Simulation summary

## gas-phase conversion of Al(CH₃)₂Cl to Al(CH₃)BrCl via protonolysis by HBr with release of CH₄
transition-state theory with Eckart tunneling on ωB97M-V//ωB97X-D3(BJ) results
remark: this method missed its lab check on rates
log10(k∞/cm³ molecule⁻¹ s⁻¹) at 100 °C: -15.1
log10(k∞/cm³ molecule⁻¹ s⁻¹) at 200 °C: -14.7
log10(k∞/cm³ molecule⁻¹ s⁻¹) at 300 °C: -14.4
log10(k∞/cm³ molecule⁻¹ s⁻¹) at 400 °C: -14.1

## gas-phase ligand exchange between SnCl₂ and Al(C₂H₅)₃ to form Sn(C₂H₅)Cl and Al(C₂H₅)₂Cl
transition-state theory with Eckart tunneling on PBE0-D3(BJ)//ωB97X-D3(BJ) results
remark: not checked against measurements; in ωB97M-V at 300 °C it's limited by collisions, so only an upper bound; overstated, as the saddle lies below the reactants
log10(k∞/cm³ molecule⁻¹ s⁻¹) at 100 °C: -9.6
log10(k∞/cm³ molecule⁻¹ s⁻¹) at 200 °C: -9.6
log10(k∞/cm³ molecule⁻¹ s⁻¹) at 300 °C: -9.9
log10(k∞/cm³ molecule⁻¹ s⁻¹) at 400 °C: -10.6

## the gas-phase ligand exchange SiH2I2 + In(CH3)3 → SiHI2CH3 + InH(CH3)2
transition-state theory with Eckart tunneling on ωB97M-V//ωB97X-D3(BJ) results
remark: not checked against measurements; part of the path wasn't followed, so the barrier may be higher
log10(k∞/cm³ molecule⁻¹ s⁻¹) at 100 °C: -27.1
log10(k∞/cm³ molecule⁻¹ s⁻¹) at 200 °C: -24.8
log10(k∞/cm³ molecule⁻¹ s⁻¹) at 300 °C: -23.2
log10(k∞/cm³ molecule⁻¹ s⁻¹) at 400 °C: -22.1

## the gas-phase abstraction B(CH3)3 + O → B(CH2)(CH3)2 + OH
transition-state theory with Eckart tunneling on ωB97M-V//ωB97X-D3(BJ) results
log10(k∞/cm³ molecule⁻¹ s⁻¹) at 100 °C: -13.4
log10(k∞/cm³ molecule⁻¹ s⁻¹) at 200 °C: -13.0
log10(k∞/cm³ molecule⁻¹ s⁻¹) at 300 °C: -12.7
log10(k∞/cm³ molecule⁻¹ s⁻¹) at 400 °C: -12.5

## gas-phase ligand exchange between TaCl₅ and GeH₄ to form TaHCl₄ and GeH₃Cl
transition-state theory with Eckart tunneling on PBE0-D3(BJ)//ωB97X-D3(BJ) results
remark: not checked against measurements
log10(k∞/cm³ molecule⁻¹ s⁻¹) at 100 °C: -25.1
log10(k∞/cm³ molecule⁻¹ s⁻¹) at 200 °C: -22.5
log10(k∞/cm³ molecule⁻¹ s⁻¹) at 300 °C: -20.8
log10(k∞/cm³ molecule⁻¹ s⁻¹) at 400 °C: -19.6

## gas-phase ligand exchange Mo((CH3)3CN)2(N(CH3)2)2 + BH3 → MoH((CH3)3CN)2(N(CH3)2) + BH2N(CH3)2
transition-state theory with Eckart tunneling on r2SCAN-D4//ωB97X-D3(BJ) results
remark: not checked against measurements; in ωB97M-V at 300 °C it's limited by collisions, so only an upper bound; overstated, as the saddle lies below the reactants
log10(k∞/cm³ molecule⁻¹ s⁻¹) at 100 °C: -9.2
log10(k∞/cm³ molecule⁻¹ s⁻¹) at 200 °C: -9.2
log10(k∞/cm³ molecule⁻¹ s⁻¹) at 300 °C: -9.1
log10(k∞/cm³ molecule⁻¹ s⁻¹) at 400 °C: -9.1

## gas-phase WOCl₄ + HN(CH₃)₂ ⟶ WO(N(CH₃)₂)Cl₃ + HCl
transition-state theory with Eckart tunneling on PBE0-D3(BJ)//ωB97X-D3(BJ) results
remark: the same calculation in ωB97M-V missed its lab check on rates
log10(k∞/cm³ molecule⁻¹ s⁻¹) at 100 °C: -18.1
log10(k∞/cm³ molecule⁻¹ s⁻¹) at 200 °C: -17.4
log10(k∞/cm³ molecule⁻¹ s⁻¹) at 300 °C: -16.9
log10(k∞/cm³ molecule⁻¹ s⁻¹) at 400 °C: -16.4

## gas-phase ligand exchange between WH₂(O)Cl₂ and SiH₄ to form WH₃(O)Cl and SiH₃Cl
transition-state theory with Eckart tunneling on PW6B95-D3(BJ)//ωB97X-D3(BJ) (ωB97X-V for some structures) results
remark: not checked against measurements
log10(k∞/cm³ molecule⁻¹ s⁻¹) at 100 °C: -23.8
log10(k∞/cm³ molecule⁻¹ s⁻¹) at 200 °C: -21.6
log10(k∞/cm³ molecule⁻¹ s⁻¹) at 300 °C: -20.2
log10(k∞/cm³ molecule⁻¹ s⁻¹) at 400 °C: -19.2

## the gas-phase abstraction Co(Me-amd)2 + H → Co(CH3NC(CH3)NCH2)(Me-amd) + H2, Me-amd: N,N'-dimethylacetamidinate
transition-state theory with Eckart tunneling on ωB97M-V//ωB97X-D3(BJ) results
remark: not checked against measurements; spin-contaminated; part of the path wasn't followed, so the barrier may be higher; overstated, as the saddle lies below the reactants
log10(k∞/cm³ molecule⁻¹ s⁻¹) at 100 °C: -11.1
log10(k∞/cm³ molecule⁻¹ s⁻¹) at 200 °C: -11.3
log10(k∞/cm³ molecule⁻¹ s⁻¹) at 300 °C: -11.3
log10(k∞/cm³ molecule⁻¹ s⁻¹) at 400 °C: -11.3

## gas-phase ligand exchange between SiH₂I₂ and AlI₃ to form SiHI₃ and AlHI₂
transition-state theory with Eckart tunneling on CCSD(T)//ωB97X-D3(BJ) results
remark: not checked against measurements; its basis overbinds saddles with such heavy atoms, so the barrier is probably too low
log10(k∞/cm³ molecule⁻¹ s⁻¹) at 100 °C: -26.0
log10(k∞/cm³ molecule⁻¹ s⁻¹) at 200 °C: -24.0
log10(k∞/cm³ molecule⁻¹ s⁻¹) at 300 °C: -22.7
log10(k∞/cm³ molecule⁻¹ s⁻¹) at 400 °C: -21.7

## the gas-phase reaction Hf(CH3O)3Cp + SiH(OSiH3)3 → Hf(Si(OSiH3)3)(CH3O)3 + CpH, second reactant: a molecular model of a hydride; surface modeled: silica
transition-state theory with Eckart tunneling on r2SCAN-D4//ωB97X-D3(BJ) results
remark: not checked against measurements; another of the model's groups binds in the highest saddle, which may lie too low
log10(k∞/cm³ molecule⁻¹ s⁻¹) at 100 °C: -49.3
log10(k∞/cm³ molecule⁻¹ s⁻¹) at 200 °C: -42.4
log10(k∞/cm³ molecule⁻¹ s⁻¹) at 300 °C: -37.9
log10(k∞/cm³ molecule⁻¹ s⁻¹) at 400 °C: -34.6

## the gas-phase reaction Hf(MeCp)2(CH3)2 + SiH(NH2)3 → HfH(MeCp)2(CH3) + Si(CH3)(NH2)3, second reactant: a molecular model of a hydride on nitride; surface modeled: silicon nitride
transition-state theory with Eckart tunneling on PBE0-D3(BJ)//ωB97X-D3(BJ) results
remark: not checked against measurements
log10(k∞/cm³ molecule⁻¹ s⁻¹) at 100 °C: -26.9
log10(k∞/cm³ molecule⁻¹ s⁻¹) at 200 °C: -24.9
log10(k∞/cm³ molecule⁻¹ s⁻¹) at 300 °C: -23.7
log10(k∞/cm³ molecule⁻¹ s⁻¹) at 400 °C: -22.8

## the gas-phase protolysis TiI4 + CH3SH → Ti(CH3S)I3 + HI
transition-state theory with Eckart tunneling on CCSD(T)//ωB97X-D3(BJ) results
remark: the same calculation in ωB97M-V missed its lab check on rates; its basis overbinds saddles with such heavy atoms, so the barrier is probably too low
log10(k∞/cm³ molecule⁻¹ s⁻¹) at 100 °C: -24.8
log10(k∞/cm³ molecule⁻¹ s⁻¹) at 200 °C: -22.4
log10(k∞/cm³ molecule⁻¹ s⁻¹) at 300 °C: -20.8
log10(k∞/cm³ molecule⁻¹ s⁻¹) at 400 °C: -19.7

## the gas-phase protolysis Ga(C2H5)3 + CH3C(O)OH → Ga(CH3C(O)O)(C2H5)2 + C2H6
transition-state theory with Eckart tunneling on ωB97M-V//ωB97X-D3(BJ) results
remark: this method missed its lab check on rates; overstated, as the saddle lies below the reactants
log10(k∞/cm³ molecule⁻¹ s⁻¹) at 100 °C: -11.0
log10(k∞/cm³ molecule⁻¹ s⁻¹) at 200 °C: -12.0
log10(k∞/cm³ molecule⁻¹ s⁻¹) at 300 °C: -12.5
log10(k∞/cm³ molecule⁻¹ s⁻¹) at 400 °C: -12.9

## the gas-phase protolysis Co(CH2CHCH2)(CO)3 + H2O2 → Co(OOH)(CO)3 + CH3CHCH2
transition-state theory with Eckart tunneling on PW6B95-D3(BJ)//ωB97X-D3(BJ) results
remark: the same calculation in ωB97M-V missed its lab check on rates; needs a change of spin, so may be far slower; another path, which needs no crossing of spins, may set the rate
log10 of the high-pressure-limit rate constant (cm³ molecule⁻¹ s⁻¹) for the triplet pathway at 100 °C: -25.0
log10 of the high-pressure-limit rate constant (cm³ molecule⁻¹ s⁻¹) for the triplet pathway at 200 °C: -22.4
log10 of the high-pressure-limit rate constant (cm³ molecule⁻¹ s⁻¹) for the triplet pathway at 300 °C: -20.6
log10 of the high-pressure-limit rate constant (cm³ molecule⁻¹ s⁻¹) for the triplet pathway at 400 °C: -19.3

## gas-phase conversion of Ta(CH₃)₃Cl₂ to Ta(CH₃S)(CH₃)₂Cl₂ via protonolysis by CH₃SH with release of CH₄
transition-state theory with Eckart tunneling on CCSD(T)//ωB97X-D3(BJ) results
remark: the same calculation in ωB97M-V missed its lab check on rates; its basis overbinds saddles with such heavy atoms, so the barrier is probably too low
log10(k∞/cm³ molecule⁻¹ s⁻¹) at 100 °C: -23.2
log10(k∞/cm³ molecule⁻¹ s⁻¹) at 200 °C: -21.6
log10(k∞/cm³ molecule⁻¹ s⁻¹) at 300 °C: -20.4
log10(k∞/cm³ molecule⁻¹ s⁻¹) at 400 °C: -19.6

## gas-phase conversion of NbHF₄ to NbH₂F₃ via protonolysis by H₂ with release of HF
transition-state theory with Eckart tunneling on ωB97M-V//ωB97X-D3(BJ) results
remark: this method missed its lab check on rates
log10(k∞/cm³ molecule⁻¹ s⁻¹) at 100 °C: -32.9
log10(k∞/cm³ molecule⁻¹ s⁻¹) at 200 °C: -28.4
log10(k∞/cm³ molecule⁻¹ s⁻¹) at 300 °C: -25.5
log10(k∞/cm³ molecule⁻¹ s⁻¹) at 400 °C: -23.5

## gas-phase ligand exchange between BBr(CH₂CH₃)₂ and Zn(C₂H₅)₂ to form B(CH₂CH₃)₃ and Zn(C₂H₅)Br
transition-state theory with Eckart tunneling on PBE0-D3(BJ)//ωB97X-D3(BJ) results
remark: not checked against measurements; overstated, as the saddle lies below the reactants
log10(k∞/cm³ molecule⁻¹ s⁻¹) at 100 °C: -16.4
log10(k∞/cm³ molecule⁻¹ s⁻¹) at 200 °C: -16.4
log10(k∞/cm³ molecule⁻¹ s⁻¹) at 300 °C: -16.4
log10(k∞/cm³ molecule⁻¹ s⁻¹) at 400 °C: -16.3

## the gas-phase ligand exchange SiH3F + BH3 → SiH4 + BH2F
transition-state theory with Eckart tunneling on ωB97M-V//ωB97X-D3(BJ) results
remark: not checked against measurements
log10(k∞/cm³ molecule⁻¹ s⁻¹) at 100 °C: -19.7
log10(k∞/cm³ molecule⁻¹ s⁻¹) at 200 °C: -18.2
log10(k∞/cm³ molecule⁻¹ s⁻¹) at 300 °C: -17.2
log10(k∞/cm³ molecule⁻¹ s⁻¹) at 400 °C: -16.5

## the gas-phase addition OsO4 + HI → OsO3(OH)I
transition-state theory with Eckart tunneling on CCSD(T)//ωB97X-D3(BJ) results
remark: not checked against measurements; may be far slower at low pressure; its basis overbinds saddles with such heavy atoms, so the barrier is probably too low
log10(k∞/cm³ molecule⁻¹ s⁻¹) at 100 °C: -24.2
log10(k∞/cm³ molecule⁻¹ s⁻¹) at 200 °C: -21.7
log10(k∞/cm³ molecule⁻¹ s⁻¹) at 300 °C: -20.1
log10(k∞/cm³ molecule⁻¹ s⁻¹) at 400 °C: -18.9

## gas-phase conversion of Ta(CH₃O)₃Cl₂ to Ta(CH₃O)₄Cl via protonolysis by CH₃OH with release of HCl
transition-state theory with Eckart tunneling on PW6B95-D3(BJ)//ωB97X-D3(BJ) results
remark: the same calculation in ωB97M-V missed its lab check on rates; overstated, as the saddle lies below the reactants
log10(k∞/cm³ molecule⁻¹ s⁻¹) at 100 °C: -14.9
log10(k∞/cm³ molecule⁻¹ s⁻¹) at 200 °C: -14.8
log10(k∞/cm³ molecule⁻¹ s⁻¹) at 300 °C: -14.7
log10(k∞/cm³ molecule⁻¹ s⁻¹) at 400 °C: -14.7

## the gas-phase reaction Al(CH3CH(CH3)O)(CH3)2 + Si(NH2)(OSiH3)3 → Al(CH3CH(CH3)O)(CH3)(NH2) + Si(CH3)(OSiH3)3, second reactant: a molecular model of an amino group on oxide; surface modeled: silicon oxynitride
transition-state theory with Eckart tunneling on PW6B95-D3(BJ)//ωB97X-D3(BJ) results
remark: not checked against measurements
log10(k∞/cm³ molecule⁻¹ s⁻¹) at 100 °C: -21.9
log10(k∞/cm³ molecule⁻¹ s⁻¹) at 200 °C: -21.4
log10(k∞/cm³ molecule⁻¹ s⁻¹) at 300 °C: -21.0
log10(k∞/cm³ molecule⁻¹ s⁻¹) at 400 °C: -20.6

## gas-phase conversion of SnH₂(CH₃)₂ to SnH₃(CH₃) via protonolysis by H₂ with release of CH₄
transition-state theory with Eckart tunneling on PW6B95-D3(BJ)//ωB97X-D3(BJ) results
remark: the same calculation in ωB97M-V missed its lab check on rates
log10(k∞/cm³ molecule⁻¹ s⁻¹) at 100 °C: -48.1
log10(k∞/cm³ molecule⁻¹ s⁻¹) at 200 °C: -41.4
log10(k∞/cm³ molecule⁻¹ s⁻¹) at 300 °C: -36.4
log10(k∞/cm³ molecule⁻¹ s⁻¹) at 400 °C: -32.8

## Pt(CH₃)₂(cod)(g) + BCl₃(g) → Pt(CH₃)(cod)Cl(g) + BCl₂CH₃(g), cod: 1,5-cyclooctadiene
transition-state theory with Eckart tunneling on r2SCAN-D4//ωB97X-D3(BJ) results
remark: not checked against measurements; a far lower saddle may exist
log10(k∞/cm³ molecule⁻¹ s⁻¹) at 100 °C: -19.5
log10(k∞/cm³ molecule⁻¹ s⁻¹) at 200 °C: -18.7
log10(k∞/cm³ molecule⁻¹ s⁻¹) at 300 °C: -18.2
log10(k∞/cm³ molecule⁻¹ s⁻¹) at 400 °C: -17.9

## gas-phase protolysis Ru(acac)3 + HI → Ru(acac)2I + Hacac, Hacac: acetylacetone (enol), acac: acetylacetonate
transition-state theory with Eckart tunneling on PW6B95-D3(BJ)//ωB97X-D3(BJ) results
remark: the same calculation in ωB97M-V missed its lab check on rates
log10(k∞/cm³ molecule⁻¹ s⁻¹) at 100 °C: -22.2
log10(k∞/cm³ molecule⁻¹ s⁻¹) at 200 °C: -20.6
log10(k∞/cm³ molecule⁻¹ s⁻¹) at 300 °C: -19.5
log10(k∞/cm³ molecule⁻¹ s⁻¹) at 400 °C: -18.7

## gas-phase oxidative addition WCp2 + PH3 → WH(PH2)Cp2
transition-state theory with Eckart tunneling on PW6B95-D3(BJ)//ωB97X-D3(BJ) results
remark: the same calculation in ωB97M-V missed its lab check on rates; needs a change of spin, so may be far slower; may be far slower at low pressure; a path in another spin may be far faster; strong spin-orbit coupling is left out
log10 of the high-pressure-limit rate constant (cm³ molecule⁻¹ s⁻¹) for the triplet pathway at 100 °C: -26.0
log10 of the high-pressure-limit rate constant (cm³ molecule⁻¹ s⁻¹) for the triplet pathway at 200 °C: -23.2
log10 of the high-pressure-limit rate constant (cm³ molecule⁻¹ s⁻¹) for the triplet pathway at 300 °C: -21.3
log10 of the high-pressure-limit rate constant (cm³ molecule⁻¹ s⁻¹) for the triplet pathway at 400 °C: -19.9

## gas-phase protolysis NbH3Cp2 + HCl → NbH2Cp2Cl + H2
transition-state theory with Eckart tunneling on ωB97M-V//ωB97X-D3(BJ) results
remark: this method missed its lab check on rates
log10(k∞/cm³ molecule⁻¹ s⁻¹) at 100 °C: -22.2
log10(k∞/cm³ molecule⁻¹ s⁻¹) at 200 °C: -20.2
log10(k∞/cm³ molecule⁻¹ s⁻¹) at 300 °C: -18.7
log10(k∞/cm³ molecule⁻¹ s⁻¹) at 400 °C: -17.7

## gas-phase conversion of WCl₅ to W(PH₂)Cl₄ via protonolysis by PH₃ with release of HCl
transition-state theory with Eckart tunneling on ωB97M-V//ωB97X-D3(BJ) results
remark: this method missed its lab check on rates; strong spin-orbit coupling is left out
log10(k∞/cm³ molecule⁻¹ s⁻¹) at 100 °C: -23.8
log10(k∞/cm³ molecule⁻¹ s⁻¹) at 200 °C: -21.6
log10(k∞/cm³ molecule⁻¹ s⁻¹) at 300 °C: -20.1
log10(k∞/cm³ molecule⁻¹ s⁻¹) at 400 °C: -19.1

## oxidative addition Co(CH₂CHCH₂)(CO)₂(g) + HI(g) → CoH(CH₂CHCH₂)I(CO)₂(g)
transition-state theory with Eckart tunneling on PBE0-D3(BJ)//ωB97X-D3(BJ) results
remark: the same calculation in ωB97M-V missed its lab check on rates; overstated, as the saddle lies below the reactants; may be far slower at low pressure
log10(k∞/cm³ molecule⁻¹ s⁻¹) at 100 °C: -12.6
log10(k∞/cm³ molecule⁻¹ s⁻¹) at 200 °C: -12.8
log10(k∞/cm³ molecule⁻¹ s⁻¹) at 300 °C: -13.0
log10(k∞/cm³ molecule⁻¹ s⁻¹) at 400 °C: -13.1

## the gas-phase ligand exchange Sn(C2H5)Cl3 + Zn(C2H5)2 → Sn(C2H5)2Cl2 + Zn(C2H5)Cl
transition-state theory with Eckart tunneling on r2SCAN-D4//ωB97X-D3(BJ) results
remark: not checked against measurements
log10(k∞/cm³ molecule⁻¹ s⁻¹) at 100 °C: -18.7
log10(k∞/cm³ molecule⁻¹ s⁻¹) at 200 °C: -18.2
log10(k∞/cm³ molecule⁻¹ s⁻¹) at 300 °C: -17.9
log10(k∞/cm³ molecule⁻¹ s⁻¹) at 400 °C: -17.7

## the gas-phase protolysis Ti(CH3O)Cl3 + CH3OH → Ti(CH3O)2Cl2 + HCl
transition-state theory with Eckart tunneling on r2SCAN-D4//ωB97X-D3(BJ) results
remark: the same calculation in ωB97M-V missed its lab check on rates
log10(k∞/cm³ molecule⁻¹ s⁻¹) at 100 °C: -15.4
log10(k∞/cm³ molecule⁻¹ s⁻¹) at 200 °C: -15.1
log10(k∞/cm³ molecule⁻¹ s⁻¹) at 300 °C: -14.9
log10(k∞/cm³ molecule⁻¹ s⁻¹) at 400 °C: -14.8